We ran r2SCAN meta-GGA on the Ag_Si substitutional defect at the (110) twin boundary of MnP-type NiSi (segregant areal density 1.47 nm^-2) (remark: not checked against measurements) and found that its ΔE_seg, most stable site, referenced to the like site in bulk NiSi (negative for binding) is -0.52 eV.